First-principles data

Calculations on the gas-phase oxidative addition Rh(EtCp)(CO) + CH3OH → RhH(CH3O)(EtCp)(CO) with PW6B95-D3(BJ)//ωB97X-D3(BJ) (remark: the same calculation in ωB97M-V missed its lab check on activation energies) yield an activation enthalpy at 298 K (from separated reactants, singlet path) of 10.5 kJ/mol.